According to DFT (PBEsol), a (110)-oriented surface of ordered Ta₀.₅Nb₀.₅C (space group P4/mmm, tetragonal) (slab thickness = 4.4 Å) has a vacuum work function of 3.43 eV.

According to DFT (LDA), a (101̄0)-oriented surface of 2H-SiC (space group P6₃mc, hexagonal) (d_slab = 8.0 Å, hydrogen termination) has an ionisation energy of 5.15 eV.

At the SevenNet-l3i5 (machine-learned potential) level, a (100)-oriented surface of La₂Cu₂Cd (space group Cmmm, orthorhombic) (slab thickness = 4.3 Å) shows a surface energy per unit area of 0.67 J/m2.

At the PET-MAD-S 1.6 (machine-learned potential) level, the neutral H interstitial in Hf₄CN₃ (space group Pm3̄m, cubic) (32-atom cell, chemical potentials of the pure elements) shows a formation energy of 1.30 eV.

At the WC level, N replacing O (4-fold site) in ordered In₀.₅Al₁.₅O₃ (space group R3, rhombohedral) (16.7% N doping) shows a total spin moment per cell of 1 μB and a maximum local spin moment of 0.540 μB.

At the PET-MAD-S 1.6 (machine-learned potential) level, BaSrF4 (space group R-3m) shows a ΔH_f of -4.23 eV per atom.

At the DFT (PBEsol) level, the (010) surface of Cd2SnO4 (space group Pbam) (5.0 Å film) shows a surface energy per unit area of 0.93 J/m2.

At the MACE-MPA-0+D3(BJ) (machine-learned potential) level, Zn₅HgS₆ (space group Pm, monoclinic) shows a Hill shear modulus of 26.23 GPa, a Young's modulus E in the Hill approximation of 70.38 GPa, a highest phonon frequency at q = 0 for the cell used in the calculation of 335.1 cm-1, an isotropic Poisson ratio (VRH) of 0.342, a polycrystalline longitudinal sound velocity of 4.734 km s⁻¹ and an aggregate shear-wave velocity V_S of 2.322 km s⁻¹.